compound & symmetry & method & remark & result \\
\hline
YZrO$_{3}$ & #5 & r2SCAN & - & K$_{0}$ 168 GPa \\
1T-zirconium(IV) telluride & #164 & r2SCAN & - & RMS Fermi velocity v$_{F}$,rms 3.63 10⁵ m/s; plasma energy along the a direction 1.49 eV; plasma frequency along the b axis 1.49 eV; plasma frequency ω$_{p}$ along c 0.50 eV \\
Ra$_{8}$Hg$_{4}$Sn$_{3}$Bi & #221 & r2SCAN & - & cell volume per atom 41.1 A^3/atom \\
Bi2CoMnO6 & C2/c & Boltzmann equation in the hybrid HSE06 & without scattering by spins & κ$_{L}$ anisotropy (max/min) at 300 K from the HSE06 phonon BTE 1.18; lattice thermal conductivity along the least conductive direction at 300 K (BTE, HSE06) 2.17 W/m-K; average lattice thermal conductivity at 300 K (HSE06) 2.37 W/m-K \\